Simulation summary

## Zn7Ga (I4/mmm, tetragonal)
r2SCAN results
imaginary part of the dielectric constant due to interband transitions at 3 eV: 10
imaginary part of the dielectric constant due to interband transitions at 5 eV: 1.6

## CaMg6Al (Amm2, orthorhombic)
r2SCAN results
imaginary part of the dielectric constant due to interband transitions at 0.5 eV: 178
imaginary part of the dielectric constant due to interband transitions at 0.75 eV: 106
imaginary part of the dielectric constant due to interband transitions at 1 eV: 59
imaginary part of the dielectric constant due to interband transitions at 1.25 eV: 42
imaginary part of the dielectric constant due to interband transitions at 1.5 eV: 24
imaginary part of the dielectric constant due to interband transitions at 2 eV: 11

## Cu6GaGe (P-6m2, hexagonal)
r2SCAN results
imaginary part of the dielectric constant due to interband transitions at 0.5 eV: 91
imaginary part of the dielectric constant due to interband transitions at 0.75 eV: 41
imaginary part of the dielectric constant due to interband transitions at 1 eV: 18
imaginary part of the dielectric constant due to interband transitions at 1.25 eV: 9.4
imaginary part of the dielectric constant due to interband transitions at 1.5 eV: 5.6
imaginary part of the dielectric constant due to interband transitions at 2 eV: 16

## SrPd2SbAs (I4/mmm)
r2SCAN results
imaginary part of the dielectric constant due to interband transitions at 0.5 eV: 48
imaginary part of the dielectric constant due to interband transitions at 0.75 eV: 30
imaginary part of the dielectric constant due to interband transitions at 1 eV: 33
imaginary part of the dielectric constant due to interband transitions at 1.25 eV: 18
imaginary part of the dielectric constant due to interband transitions at 1.5 eV: 16
imaginary part of the dielectric constant due to interband transitions at 2 eV: 9.3

## VMoP2 (P-3m1, trigonal)
r2SCAN results
imaginary part of the dielectric constant due to interband transitions at 0.5 eV: 34
imaginary part of the dielectric constant due to interband transitions at 0.75 eV: 45
imaginary part of the dielectric constant due to interband transitions at 1 eV: 40
imaginary part of the dielectric constant due to interband transitions at 1.25 eV: 28
imaginary part of the dielectric constant due to interband transitions at 1.5 eV: 27
imaginary part of the dielectric constant due to interband transitions at 2 eV: 23

## BaAg3Sb2 (P-3m1, trigonal)
r2SCAN+rVV10 results
imaginary part of the dielectric constant due to interband transitions at 0.5 eV: 41
imaginary part of the dielectric constant due to interband transitions at 0.75 eV: 15
imaginary part of the dielectric constant due to interband transitions at 1 eV: 5.9
imaginary part of the dielectric constant due to interband transitions at 1.25 eV: 4.2
imaginary part of the dielectric constant due to interband transitions at 1.5 eV: 7.7
imaginary part of the dielectric constant due to interband transitions at 2 eV: 8.8

## Y6TeSe3S2 (C2/m, monoclinic)
r2SCAN results
imaginary part of the dielectric constant due to interband transitions at 3 eV: 1.8
imaginary part of the dielectric constant due to interband transitions at 5 eV: 6.2

## Ru2TiSn (P4/mmm, tetragonal)
r2SCAN results
imaginary part of the dielectric constant due to interband transitions at 0.5 eV: 16
imaginary part of the dielectric constant due to interband transitions at 0.75 eV: 28
imaginary part of the dielectric constant due to interband transitions at 1 eV: 22
imaginary part of the dielectric constant due to interband transitions at 1.25 eV: 23
imaginary part of the dielectric constant due to interband transitions at 1.5 eV: 22
imaginary part of the dielectric constant due to interband transitions at 2 eV: 23

## Ta2W5Mo5 (C2/m, monoclinic)
r2SCAN results
imaginary part of the dielectric constant due to interband transitions at 0.5 eV: 47
imaginary part of the dielectric constant due to interband transitions at 0.75 eV: 29
imaginary part of the dielectric constant due to interband transitions at 1 eV: 33
imaginary part of the dielectric constant due to interband transitions at 1.25 eV: 32
imaginary part of the dielectric constant due to interband transitions at 1.5 eV: 30
imaginary part of the dielectric constant due to interband transitions at 2 eV: 26

## Zr8Bi2S (C2/m, monoclinic)
r2SCAN results
imaginary part of the dielectric constant due to interband transitions at 0.5 eV: 62
imaginary part of the dielectric constant due to interband transitions at 0.75 eV: 39
imaginary part of the dielectric constant due to interband transitions at 1 eV: 31
imaginary part of the dielectric constant due to interband transitions at 1.25 eV: 26
imaginary part of the dielectric constant due to interband transitions at 1.5 eV: 25
imaginary part of the dielectric constant due to interband transitions at 2 eV: 20

## Th2NbB6C3 (P6/mmm, hexagonal)
r2SCAN results
imaginary part of the dielectric constant due to interband transitions at 0.5 eV: 18
imaginary part of the dielectric constant due to interband transitions at 0.75 eV: 30
imaginary part of the dielectric constant due to interband transitions at 1 eV: 38
imaginary part of the dielectric constant due to interband transitions at 1.25 eV: 39
imaginary part of the dielectric constant due to interband transitions at 1.5 eV: 24
imaginary part of the dielectric constant due to interband transitions at 2 eV: 18

## Sc3AuC (Pm-3m, cubic)
r2SCAN results
imaginary part of the dielectric constant due to interband transitions at 3 eV: 12
imaginary part of the dielectric constant due to interband transitions at 5 eV: 9.6